DFT results

Q: What does transition-state theory on optB88-vdW//r²SCAN+rVV10 (no better than guessing on published processes) give for the initial uptake of MoO2Br2 after the inhibitor aniline (100 Pa; a full layer wherever it stays) on adsorbate-free TiN(100) paired with non-crystalline SiO2 bearing 4.1 OH per square nanometre (precursor at 10 Pa) (remark: r2SCAN+rVV10 missed its lab check on sticking probabilities; first steps on ideal surfaces, not a film's selectivity; one patch of a glass that a learned potential made; the limits are for a further step that takes 1 s or no time; the slab has a lower form; this approach missed its lab check on selectivity; uptake on TiN(100) is rough)?
A: The lower limit of lg(r_TiN(100)/r_SiO2) at 250 °C is -7.8, the lower limit of lg(r_TiN(100)/r_SiO2) at 400 °C is -6.0, the lower limit of lg(r_TiN(100)/r_SiO2) at 550 °C is -4.9, the upper limit of log10 of the uptake rate on TiN(100) over that on SiO2 at 250 °C is -4.9, the upper limit of log10 of the uptake rate on TiN(100) over that on SiO2 at 400 °C is -3.8 and the upper limit of log10 of the uptake rate on TiN(100) over that on SiO2 at 550 °C is -3.1.